With r²SCAN + harmonic transition-state theory, we obtain for O vacancy in the vicinity of the a-In3GaZn2O8/a-Al2O3 interface (2.2 Å into the amorphous Al2O3 from interface 1, total charge +1, reaction: H in the O vacancy → the vacancy + H on a nearby anion) (remark: one path at one site in one model; an end point may not be fully relaxed; more than one step, with one saddle converged; the path dips below its start; the reactants have a lower arrangement; only H's modes are counted; no tunnelling; not checked against measurements) a forward H/D kinetic isotope effect at 125 °C of 1.9 and a forward H/D kinetic isotope effect at 400 °C of 1.6.
Calculations on Zn_Si in β-Si3N4 in P63/m, hexagonal (charge -1, spin 1/2, about Cs symmetry, nucleus: Si with 4 N at 1.73 to 1.74 Å, 3.34 Å from the atom with the most spin, mean of 2 alike) with HSE (remark: the isotropic part lacks core polarization) yield a Fermi-contact hyperfine coupling a for silicon-29 of 2.70 MHz and a ²⁹Si anisotropic hyperfine parameter b (with A∥ = a + 2b) of -0.59 MHz.